DFT results

r²SCAN predicts that FeRh2Cd [P4/mmm] has a mean atomic volume of 14.8 Å³ per atom.
HSE06 predicts that K2ZnO2 [Ibam] has a theoretical band gap Eg of 3.82 eV.
r2SCAN+rVV10 predicts that ErCu2ScTe4 [P2/m] has a shear elastic modulus of 27 GPa and a tensile modulus of 68 GPa.
r2SCAN+rVV10 with independent particles and HSE06's gap, at 589 nm gives BaHfN2 [P4/nmm] (gap: HSE06, wavelength: 589, thickness: 500) a n at 589 nm (for ħω < direct Eg) of 2.72 and a Δn at 589 nm (for hν < direct Eg) of 0.067.
r²SCAN gives Gd2Pd2Cd [P4/mbm] a theoretical band gap Eg of 0.00 eV.
r²SCAN gives gamma-PbGe4O9 a volumetric mass density of 5.97 g cm⁻³, a decomposition energy (negative if stable) of 19 meV/atom and a cohesive energy (E_coh) of 4.87 eV atom⁻¹. As measured, PbGe4O9 (otjisumeite) has a density of 5.77 g/cm³ (single crystal, calculated from X-ray cell).
HSE06 gives Li16Mn7MoTe8O48 [R3] a largest site-resolved magnetic moment of 3.08 μ_B, a magnetic polarization J of 0.35 T and an energy advantage of parallel spin alignment over the best alternative arrangement of 4 meV per magnetic atom.
r²SCAN gives a (210)-oriented surface of Nb3Ga2 [P4/mbm] a surface formation energy of 2.52 J/m².